Relaxed structures from a DFT study of Mg on Si's site at the perfect screw dislocation in Si (Fd-3m)

They can include metastable forms and reference structures, such as a clean host or a free molecule. Learned potentials proposed many of the starting structures, and made any amorphous part.

The defect in the dipole's cell (MgSi575), relaxed in r2SCAN:
576
Lattice="20.3435 -18.8596 1.9249 19.8426 18.8596 -1.9245 0 0 15.3992" pbc="T T T"
Si 28.896 9.818 -0.974
Si 26.661 9.08 -0.76
Si 13.28 8.971 -0.683
Si 24.45 5.943 -0.584
Si 13.277 6.615 -0.623
Si 15.502 9.775 -0.553
Si 22.199 9.829 -0.553
Si 24.411 13.003 -0.587
Si 17.763 5.874 -0.465
Si 19.983 6.678 -0.464
Si 19.974 9.034 -0.503
Si 15.498 12.133 -0.517
Si 22.191 12.191 -0.495
Si 17.719 12.932 -0.448
Si 17.792 3.52 -0.324
Si 17.697 15.287 -0.316
Si 19.91 16.099 -0.297
Si 15.729 0.365 -0.022
Si 22.349 0.41 0.005
Si 39.062 0.383 0.004
Si 19.849 18.453 -0.049
Si 13.565 -0.451 0.053
Si 26.594 0.056 0.064
Si 5.595 0.441 0.08
Si 28.823 0.624 0.173
Si 20.165 -2.748 0.28
Si 13.501 -2.809 0.364
Si 5.486 2.786 0.359
Si 34.531 3.472 0.373
Si 24.638 -3.438 0.451
Si 32.312 2.655 0.481
Si 11.316 -3.7 0.643
Si 7.716 3.513 0.611
Si 11.306 -6.019 0.713
Si 26.788 -2.441 0.68
Si 7.709 5.889 0.711
Si 30.04 6.68 0.815
Si 29.135 -9.006 0.937
Si 29.126 -6.631 0.874
Si 30.03 9.036 0.902
Si 9.055 -6.684 1.032
Si 9.92 9.028 0.983
Si 27.833 3.712 1.149
Si 27.79 6.025 1.12
Si 9.922 6.661 1.056
Si 31.347 -5.874 1.2
Si 25.731 2.674 1.211
Si 12.156 9.771 1.197
Si 25.548 9.84 1.217
Si 31.334 -3.494 1.301
Si 14.407 5.847 1.348
Si 25.544 12.206 1.287
Si 6.761 -2.666 1.374
Si 12.201 2.681 1.354
Si 16.631 6.645 1.434
Si 23.334 6.674 1.367
Si 16.623 9.002 1.387
Si 23.326 9.041 1.353
Si 18.846 9.802 1.422
Si 14.373 12.919 1.396
Si 4.543 -3.492 1.493
Si 33.573 -2.791 1.536
Si 14.423 3.488 1.493
Si 21.106 5.891 1.464
Si 18.836 12.158 1.469
Si 21.056 12.958 1.454
Si 10.282 -0.549 1.605
Si 18.915 2.729 1.633
Si 21.13 3.536 1.597
Si 21.027 15.315 1.598
Si 33.459 -0.447 1.801
Si 2.195 0.414 1.903
Si 12.4 0.356 1.887
Si 18.982 0.38 1.915
Si 35.69 0.361 1.901
Si 16.775 -0.432 1.959
Si 23.417 -0.4 1.997
Si 6.675 -0.34 2.027
Si 19.161 -16.123 2.173
Si 21.371 -15.304 2.199
Si 21.266 -3.562 2.244
Si 16.828 -2.784 2.196
Si 21.35 -12.948 2.333
Si 14.616 -3.586 2.295
Si 23.457 -2.726 2.321
Si 35.657 2.705 2.252
Si 4.361 3.576 2.285
Si 14.661 -13.026 2.449
Si 16.883 -12.222 2.367
Si 23.567 -12.142 2.413
Si 16.873 -9.865 2.422
Si 19.093 -9.062 2.387
Si 19.08 -6.71 2.35
Si 14.631 -5.941 2.422
Si 21.295 -5.907 2.375
Si 23.566 -9.782 2.452
Si 25.786 -6.609 2.543
Si 10.151 -2.775 2.511
Si 31.155 3.463 2.521
Si 12.42 -9.085 2.613
Si 25.784 -8.969 2.595
Si 12.417 -6.738 2.626
Si 28.011 -5.819 2.738
Si 28.01 -3.431 2.655
Mg 25.761 0.326 2.694
Si 28.788 0.525 2.685
Si 8.812 2.871 2.658
Si 31.15 5.832 2.67
Si 8.708 0.564 2.933
Si 28.891 9.814 2.883
Si 7.933 -5.872 3.025
Si 28.902 2.83 3.023
Si 11.055 5.856 3.05
Si 32.498 -6.736 3.117
Si 7.943 -3.502 3.15
Si 26.675 6.681 3.11
Si 26.66 9.048 3.115
Si 11.059 3.488 3.186
Si 24.487 5.794 3.225
Si 13.281 6.639 3.231
Si 13.273 9.002 3.17
Si 30.231 -2.745 3.254
Si 24.523 3.364 3.278
Si 19.97 9.025 3.342
Si 15.5 9.783 3.296
Si 22.196 9.819 3.289
Si 15.492 12.14 3.331
Si 22.188 12.181 3.35
Si 24.407 12.992 3.251
Si 17.756 5.866 3.381
Si 19.979 6.667 3.379
Si 17.713 12.939 3.401
Si 34.704 -3.584 3.451
Si 36.919 -2.785 3.549
Si 3.393 -2.722 3.475
Si 15.561 2.698 3.475
Si 22.258 2.702 3.516
Si 17.779 3.509 3.519
Si 17.69 15.295 3.536
Si 19.903 16.103 3.557
Si 3.241 -0.381 3.817
Si 36.865 -0.432 3.777
Si 15.6 0.356 3.835
Si 22.24 0.357 3.83
Si 32.468 0.353 3.846
Si 39.075 0.381 3.829
Si 19.831 18.454 3.822
Si 13.374 -0.458 3.935
Si 20.056 -0.423 3.883
Si 5.405 0.436 3.897
Si 22.495 -16.094 4.098
Si 18.032 -15.347 4.131
Si 17.934 -3.58 4.141
Si 20.14 -2.77 4.128
Si 13.484 -2.803 4.213
Si 30.316 -0.516 4.159
Si 5.472 2.796 4.211
Si 34.518 3.485 4.237
Si 18.008 -12.99 4.271
Si 24.687 -12.929 4.34
Si 20.228 -12.182 4.268
Si 20.219 -9.825 4.314
Si 15.746 -6.733 4.336
Si 22.437 -6.663 4.323
Si 17.962 -5.933 4.267
Si 24.649 -3.489 4.295
Si 13.538 -12.251 4.421
Si 15.752 -9.09 4.363
Si 22.442 -9.02 4.365
Si 24.66 -5.851 4.433
Si 32.298 2.676 4.365
Si 26.909 -12.145 4.515
Si 13.535 -9.897 4.492
Si 26.908 -9.789 4.534
Si 11.253 -3.529 4.458
Si 27.504 -0.482 4.544
Si 7.657 3.688 4.498
Si 11.261 -5.906 4.551
Si 26.908 -2.762 4.556
Si 7.668 6.008 4.578
Si 29.139 -6.674 4.724
Si 30.017 6.632 4.663
Si 30.016 8.999 4.747
Si 29.137 -9.035 4.78
Si 9.925 9.033 4.84
Si 9.046 -6.679 4.891
Si 9.92 6.673 4.904
Si 31.394 -6.014 5.034
Si 27.804 5.848 4.994
Si 31.405 -3.695 5.107
Si 27.811 3.466 5.075
Si 12.157 9.779 5.076
Si 25.533 9.853 5.057
Si 25.528 12.211 5.136
Si 6.769 -2.698 5.194
Si 12.209 2.655 5.233
Si 14.405 5.836 5.195
Si 23.345 6.621 5.175
Si 16.622 9 5.234
Si 23.33 9.004 5.172
Si 4.548 -3.508 5.33
Si 25.586 2.707 5.301
Si 14.431 3.472 5.346
Si 21.107 5.88 5.301
Si 16.63 6.641 5.283
Si 18.847 9.801 5.268
Si 18.839 12.159 5.314
Si 14.379 12.915 5.256
Si 21.061 12.964 5.297
Si 33.59 -2.807 5.384
Si 21.138 3.525 5.424
Si 21.037 15.322 5.442
Si 8.687 0.534 5.455
Si 18.914 2.725 5.469
Si 6.569 -0.373 5.731
Si 33.64 -0.448 5.686
Si 25.631 0.37 5.694
Si 16.758 -0.438 5.772
Si 23.398 -0.403 5.778
Si 2.195 0.412 5.801
Si 18.942 0.377 5.75
Si 35.813 0.357 5.76
Si 12.295 0.327 5.881
Si 19.165 -16.128 6.018
Si 21.376 -15.318 6.045
Si 16.812 -2.789 6.039
Si 14.604 -3.598 6.141
Si 21.272 -3.543 6.086
Si 35.673 2.699 6.093
Si 4.358 3.572 6.143
Si 21.351 -12.963 6.182
Si 16.883 -12.215 6.22
Si 19.095 -9.056 6.239
Si 19.084 -6.701 6.202
Si 21.302 -5.896 6.221
Si 23.486 -2.737 6.152
Si 14.662 -13.019 6.312
Si 23.57 -12.161 6.265
Si 16.874 -9.859 6.274
Si 23.56 -9.807 6.303
Si 14.623 -5.954 6.263
Si 12.402 -9.099 6.435
Si 25.786 -9.029 6.442
Si 12.401 -6.74 6.428
Si 25.78 -6.672 6.393
Si 8.82 2.758 6.366
Si 31.122 3.466 6.409
Si 28.032 -3.612 6.522
Si 10.159 -2.884 6.503
Si 31.136 5.837 6.532
Si 28.02 -5.946 6.625
Si 30.38 -0.58 6.683
Si 28.889 9.806 6.724
Si 10.262 -0.578 6.783
Si 7.914 -5.871 6.882
Si 11.037 5.858 6.9
Si 26.656 6.706 6.915
Si 26.657 9.057 6.937
Si 32.5 -6.727 7.017
Si 7.912 -3.503 7.027
Si 30.262 -2.893 6.96
Si 28.908 2.738 7.034
Si 11.027 3.486 7.012
Si 13.279 8.97 7.02
Si 24.446 5.891 7.117
Si 13.277 6.614 7.079
Si 15.501 9.773 7.148
Si 22.205 9.812 7.118
Si 24.411 13 7.106
Si 24.445 3.531 7.219
Si 17.765 5.873 7.228
Si 19.989 6.67 7.223
Si 19.976 9.027 7.187
Si 15.498 12.131 7.184
Si 22.193 12.179 7.188
Si 34.706 -3.591 7.306
Si 3.411 -2.723 7.317
Si 15.581 2.707 7.33
Si 17.719 12.93 7.251
Si 36.917 -2.785 7.409
Si 22.23 2.748 7.381
Si 17.796 3.52 7.366
Si 17.696 15.286 7.385
Si 19.909 16.1 7.402
Si 32.402 0.311 7.59
Si 19.85 18.454 7.648
Si 3.37 -0.378 7.675
Si 20.058 -0.41 7.704
Si 36.873 -0.435 7.67
Si 15.72 0.365 7.682
Si 22.262 0.401 7.657
Si 39.062 0.384 7.7
Si 13.559 -0.451 7.756
Si 26.639 -0.405 7.751
Si 5.594 0.441 7.779
Si 22.49 -16.094 7.959
Si 18.04 -15.342 7.976
Si 17.932 -3.569 7.985
Si 20.143 -2.759 7.971
Si 28.763 0.52 7.963
Si 18.013 -12.988 8.118
Si 20.23 -12.182 8.114
Si 17.958 -5.925 8.115
Si 24.633 -3.517 8.132
Si 13.496 -2.811 8.065
Si 5.486 2.786 8.061
Si 34.527 3.47 8.074
Si 24.689 -12.932 8.202
Si 20.22 -9.827 8.162
Si 15.748 -9.086 8.213
Si 22.44 -9.024 8.211
Si 15.739 -6.728 8.186
Si 22.43 -6.668 8.168
Si 32.309 2.644 8.19
Si 13.524 -12.236 8.274
Si 13.52 -9.871 8.34
Si 24.652 -5.872 8.271
Si 11.313 -3.704 8.343
Si 26.858 -2.723 8.294
Si 7.717 3.512 8.314
Si 26.903 -12.131 8.417
Si 26.906 -9.782 8.419
Si 11.302 -6.024 8.413
Si 7.709 5.887 8.417
Si 30.018 6.667 8.519
Si 29.154 -6.703 8.604
Si 30.022 9.026 8.602
Si 29.147 -9.056 8.656
Si 9.051 -6.694 8.731
Si 9.919 9.027 8.713
Si 27.766 5.999 8.831
Si 9.922 6.659 8.773
Si 31.365 -5.91 8.903
Si 27.752 3.679 8.894
Si 12.159 9.764 8.907
Si 25.546 9.844 8.908
Si 31.36 -3.537 8.992
Si 14.41 5.848 9.049
Si 23.322 6.701 9.047
Si 23.319 9.057 9.036
Si 25.544 12.209 8.981
Si 6.76 -2.667 9.072
Si 12.204 2.683 9.055
Si 16.636 6.644 9.132
Si 16.626 9.001 9.086
Si 18.85 9.798 9.117
Si 14.377 12.912 9.103
Si 21.059 12.952 9.143
Si 4.542 -3.494 9.19
Si 33.589 -2.806 9.239
Si 25.568 2.781 9.16
Si 14.428 3.49 9.193
Si 21.103 5.899 9.16
Si 18.838 12.155 9.167
Si 10.282 -0.548 9.306
Si 18.909 2.734 9.329
Si 21.12 3.544 9.292
Si 21.029 15.31 9.293
Si 33.506 -0.46 9.513
Si 23.323 -0.385 9.637
Si 2.196 0.416 9.602
Si 12.4 0.358 9.591
Si 18.972 0.386 9.618
Si 25.486 0.435 9.576
Si 35.721 0.359 9.607
Si 16.769 -0.431 9.664
Si 6.673 -0.341 9.726
Si 19.162 -16.123 9.871
Si 21.371 -15.306 9.898
Si 21.271 -3.54 9.93
Si 16.825 -2.784 9.897
Si 35.668 2.705 9.946
Si 21.349 -12.95 10.033
Si 19.083 -6.7 10.048
Si 14.614 -3.589 9.995
Si 23.481 -2.725 9.985
Si 4.362 3.579 9.986
Si 14.661 -13.027 10.15
Si 16.883 -12.22 10.066
Si 23.566 -12.146 10.114
Si 16.874 -9.862 10.121
Si 19.095 -9.056 10.086
Si 14.628 -5.944 10.122
Si 21.301 -5.894 10.066
Si 23.564 -9.788 10.153
Si 25.785 -6.624 10.244
Si 10.152 -2.774 10.21
Si 31.164 3.488 10.223
Si 12.413 -9.091 10.312
Si 25.783 -8.98 10.297
Si 12.414 -6.742 10.325
Si 28.033 -3.487 10.342
Si 28.02 -5.854 10.445
Si 8.813 2.869 10.359
Si 31.159 5.852 10.369
Si 28.8 0.568 10.485
Si 8.706 0.562 10.633
Si 28.895 9.832 10.579
Si 7.933 -5.87 10.722
Si 28.915 2.876 10.733
Si 32.503 -6.746 10.831
Si 7.944 -3.5 10.848
Si 11.058 5.853 10.758
Si 26.663 6.726 10.81
Si 26.664 9.079 10.814
Si 30.252 -2.774 10.928
Si 11.061 3.485 10.89
Si 13.284 6.639 10.936
Si 13.276 9.002 10.878
Si 24.408 12.994 10.947
Si 24.436 5.949 10.97
Si 19.971 9.028 11.042
Si 15.505 9.78 10.999
Si 22.193 9.83 10.983
Si 15.496 12.136 11.036
Si 22.187 12.188 11.045
Si 24.437 3.604 11.053
Si 17.757 5.868 11.081
Si 19.979 6.671 11.08
Si 17.717 12.937 11.103
Si 34.705 -3.593 11.16
Si 3.393 -2.723 11.173
Si 15.565 2.699 11.177
Si 22.239 2.77 11.238
Si 17.782 3.511 11.222
Si 17.691 15.293 11.24
Si 36.92 -2.787 11.254
Si 19.906 16.099 11.257
Si 26.775 -0.315 11.442
Si 3.24 -0.381 11.516
Si 36.884 -0.433 11.483
Si 15.607 0.358 11.543
Si 22.276 0.424 11.542
Si 32.517 0.361 11.54
Si 39.089 0.382 11.532
Si 19.837 18.452 11.526
Si 13.38 -0.456 11.639
Si 20.09 -0.398 11.571
Si 5.404 0.437 11.597
Si 22.496 -16.093 11.798
Si 18.04 -15.343 11.829
Si 17.949 -3.566 11.838
Si 20.159 -2.749 11.824
Si 30.395 -0.543 11.789
Si 13.489 -2.8 11.914
Si 5.473 2.797 11.911
Si 34.54 3.495 11.928
Si 18.013 -12.986 11.97
Si 24.688 -12.925 12.043
Si 20.231 -12.176 11.967
Si 20.222 -9.818 12.013
Si 15.754 -6.723 12.034
Si 22.437 -6.65 12.017
Si 17.972 -5.92 11.966
Si 24.633 -3.47 11.976
Si 32.324 2.689 12.049
Si 13.545 -12.238 12.119
Si 15.759 -9.08 12.062
Si 22.444 -9.01 12.062
Si 24.657 -5.834 12.12
Si 26.846 -2.628 12.111
Si 26.91 -12.139 12.219
Si 13.541 -9.885 12.19
Si 26.907 -9.781 12.241
Si 11.265 -5.898 12.249
Si 11.257 -3.524 12.157
Si 7.657 3.689 12.198
Si 7.669 6.01 12.278
Si 30.031 6.665 12.356
Si 30.025 9.025 12.444
Si 29.125 -9.002 12.504
Si 29.12 -6.624 12.458
Si 9.922 9.044 12.543
Si 9.05 -6.666 12.589
Si 9.919 6.681 12.606
Si 31.389 -6.007 12.739
Si 27.812 5.907 12.683
Si 31.389 -3.689 12.815
Si 27.822 3.542 12.761
Si 12.154 9.789 12.779
Si 25.532 9.872 12.761
Si 25.53 12.225 12.838
Si 6.77 -2.698 12.893
Si 12.213 2.651 12.933
Si 14.409 5.834 12.897
Si 23.315 6.711 12.909
Si 16.626 8.999 12.937
Si 23.314 9.066 12.895
Si 4.549 -3.507 13.028
Si 25.572 2.847 12.959
Si 14.433 3.471 13.048
Si 21.1 5.902 13.015
Si 16.632 6.64 12.985
Si 18.85 9.801 12.97
Si 18.842 12.159 13.016
Si 14.377 12.919 12.957
Si 21.065 12.961 13
Si 33.583 -2.807 13.088
Si 21.039 15.32 13.144
Si 8.687 0.533 13.154
Si 18.911 2.734 13.181
Si 21.124 3.546 13.15
Si 25.638 0.533 13.333
Si 6.569 -0.373 13.43
Si 33.662 -0.448 13.385
Si 16.789 -0.43 13.473
Si 23.447 -0.35 13.477
Si 2.198 0.413 13.502
Si 18.985 0.385 13.459
Si 35.83 0.362 13.462
Si 12.297 0.325 13.582
Si 19.17 -16.125 13.718
Si 21.38 -15.311 13.745
Si 16.827 -2.781 13.739
Si 14.615 -3.589 13.84
Si 21.292 -3.516 13.785
Si 23.506 -2.69 13.845
Si 35.681 2.704 13.792
Si 4.359 3.578 13.841
Si 21.357 -12.953 13.881
Si 16.892 -12.206 13.918
Si 19.104 -9.043 13.938
Si 19.096 -6.686 13.902
Si 21.316 -5.873 13.919
Si 14.672 -13.008 14.008
Si 23.575 -12.145 13.965
Si 16.883 -9.848 13.973
Si 23.567 -9.785 14.002
Si 14.632 -5.943 13.962
Si 12.412 -9.082 14.133
Si 25.791 -8.993 14.143
Si 12.409 -6.726 14.126
Si 25.778 -6.623 14.09
Si 8.82 2.757 14.064
Si 31.182 3.514 14.077
Si 27.944 -3.344 14.22
Si 10.161 -2.882 14.203
Si 31.16 5.875 14.219
Si 27.97 -5.765 14.316
Si 30.36 -0.56 14.288
Si 10.262 -0.576 14.483
Si 7.917 -5.863 14.582
Si 11.039 5.852 14.593
Si 26.665 6.733 14.614
Si 32.493 -6.713 14.724
Si 7.914 -3.498 14.727
Si 30.235 -2.847 14.655
Si 28.987 2.819 14.674
Si 11.027 3.483 14.708
Si 24.449 3.591 14.887
Si 34.699 -3.587 15.01
Si 3.413 -2.724 15.017
Si 15.58 2.706 15.034
Si 36.914 -2.783 15.111
Si 22.251 2.755 15.09
Si 32.383 0.333 15.245
Si 3.371 -0.379 15.376
Si 20.123 -0.395 15.417
Si 36.871 -0.433 15.378
Si 22.491 -16.091 15.659
Si 18.048 -15.336 15.675
Si 17.95 -3.557 15.686
Si 18.019 -12.981 15.818
Si 20.237 -12.171 15.813
Si 17.969 -5.914 15.816
Si 24.691 -12.925 15.9
Si 20.229 -9.813 15.861
Si 15.759 -9.072 15.912
Si 22.451 -8.999 15.911
Si 15.75 -6.716 15.885
Si 22.445 -6.636 15.872
Si 13.544 -12.213 15.97
Si 13.533 -9.852 16.038
Si 24.669 -5.814 15.975
Si 26.904 -12.119 16.113
Si 26.906 -9.765 16.113
